| crystal | case | functional | remark | result |
|---|---|---|---|---|
| two-atom system of uncharged Sr and W in free space | lowest electronic state found, the interaction energy over the bare nuclei's repulsion | scalar-relativistic r2SCAN | not checked against measurements; lacks spin-orbit coupling, which matters here | ratio of the interatomic potential to the unscreened nuclear Coulomb repulsion at 1.8 Å 0.000285; ratio of the interatomic potential to the unscreened nuclear Coulomb repulsion at 2 Å 0.000137; ratio of the interatomic potential to the unscreened nuclear Coulomb repulsion at 2.2 Å 5.37e-05; ratio of the interatomic potential to the unscreened nuclear Coulomb repulsion at 2.4 Å 1.08e-05; ratio of the interatomic potential to the unscreened nuclear Coulomb repulsion at 2.6 Å -2.9e-05; ratio of the interatomic potential to the unscreened nuclear Coulomb repulsion at 2.8 Å -6e-05 |
| two-atom system of uncharged Sb and Te in free space | lowest electronic state found, the interaction energy over the bare nuclei's repulsion | scalar-relativistic r2SCAN | not checked against measurements | ratio of the interatomic potential to the unscreened nuclear Coulomb repulsion at 1.4 Å 0.00214; ratio of the interatomic potential to the unscreened nuclear Coulomb repulsion at 1.5 Å 0.00154; ratio of the interatomic potential to the unscreened nuclear Coulomb repulsion at 1.6 Å 0.00109; ratio of the interatomic potential to the unscreened nuclear Coulomb repulsion at 1.8 Å 0.000471; ratio of the interatomic potential to the unscreened nuclear Coulomb repulsion at 2 Å 0.000117; ratio of the interatomic potential to the unscreened nuclear Coulomb repulsion at 2.2 Å -7.29e-05 |
| two-atom system of uncharged Kr and Cd in free space | lowest electronic state found, the interaction energy over the bare nuclei's repulsion | scalar-relativistic r2SCAN | not checked against measurements | ratio of the interatomic potential to the unscreened nuclear Coulomb repulsion at 0.3 Å 0.125; ratio of the interatomic potential to the unscreened nuclear Coulomb repulsion at 0.35 Å 0.0988; ratio of the interatomic potential to the unscreened nuclear Coulomb repulsion at 0.4 Å 0.0801; ratio of the interatomic potential to the unscreened nuclear Coulomb repulsion at 0.45 Å 0.0634; ratio of the interatomic potential to the unscreened nuclear Coulomb repulsion at 0.5 Å 0.0508; ratio of the interatomic potential to the unscreened nuclear Coulomb repulsion at 0.6 Å 0.0345 |
| two-atom system of uncharged H and V in free space | lowest electronic state found, the interaction energy over the bare nuclei's repulsion | scalar-relativistic r2SCAN | not checked against measurements; r2SCAN's free V atom has a configuration that isn't the lowest in CCSD(T) | ratio of the interatomic potential to the unscreened nuclear Coulomb repulsion at 0.8 Å 0.0312; ratio of the interatomic potential to the unscreened nuclear Coulomb repulsion at 0.9 Å 0.0199; ratio of the interatomic potential to the unscreened nuclear Coulomb repulsion at 1 Å 0.0111; ratio of the interatomic potential to the unscreened nuclear Coulomb repulsion at 1.1 Å 0.00408; ratio of the interatomic potential to the unscreened nuclear Coulomb repulsion at 1.2 Å -0.00142; ratio of the interatomic potential to the unscreened nuclear Coulomb repulsion at 1.3 Å -0.00567 |
| an isolated pair of neutral K and Os atoms | lowest electronic state found, the interaction energy over the bare nuclei's repulsion | scalar-relativistic r2SCAN | not checked against measurements; lacks spin-orbit coupling, which matters here | ratio of the interatomic potential to the unscreened nuclear Coulomb repulsion at 1.6 Å 0.000686; ratio of the interatomic potential to the unscreened nuclear Coulomb repulsion at 1.8 Å 0.000289; ratio of the interatomic potential to the unscreened nuclear Coulomb repulsion at 2 Å 0.000111; ratio of the interatomic potential to the unscreened nuclear Coulomb repulsion at 2.2 Å -2.01e-05; ratio of the interatomic potential to the unscreened nuclear Coulomb repulsion at 2.4 Å -0.000111 |
| two-atom system of uncharged O and Mo in free space | lowest electronic state found, the interaction energy over the bare nuclei's repulsion | scalar-relativistic r2SCAN | not checked against measurements | ratio of the interatomic potential to the unscreened nuclear Coulomb repulsion at 0.45 Å 0.0858; ratio of the interatomic potential to the unscreened nuclear Coulomb repulsion at 0.5 Å 0.0709; ratio of the interatomic potential to the unscreened nuclear Coulomb repulsion at 0.6 Å 0.0479; ratio of the interatomic potential to the unscreened nuclear Coulomb repulsion at 0.7 Å 0.0309; ratio of the interatomic potential to the unscreened nuclear Coulomb repulsion at 0.8 Å 0.0194; ratio of the interatomic potential to the unscreened nuclear Coulomb repulsion at 0.9 Å 0.0120 |
| two-atom system of uncharged As and Pt in free space | lowest electronic state found, the interaction energy over the bare nuclei's repulsion | scalar-relativistic r2SCAN | not checked against measurements; lacks spin-orbit coupling, which matters here | ratio of the interatomic potential to the unscreened nuclear Coulomb repulsion at 1.8 Å -4.39e-05; ratio of the interatomic potential to the unscreened nuclear Coulomb repulsion at 2 Å -0.000185 |
| two-atom system of uncharged Ar and K in free space | lowest electronic state found, the interaction energy over the bare nuclei's repulsion | scalar-relativistic r2SCAN | not checked against measurements | ratio of the interatomic potential to the unscreened nuclear Coulomb repulsion at 0.15 Å 0.360; ratio of the interatomic potential to the unscreened nuclear Coulomb repulsion at 0.2 Å 0.276; ratio of the interatomic potential to the unscreened nuclear Coulomb repulsion at 0.25 Å 0.221; ratio of the interatomic potential to the unscreened nuclear Coulomb repulsion at 0.3 Å 0.181; ratio of the interatomic potential to the unscreened nuclear Coulomb repulsion at 0.35 Å 0.145; ratio of the interatomic potential to the unscreened nuclear Coulomb repulsion at 0.4 Å 0.118 |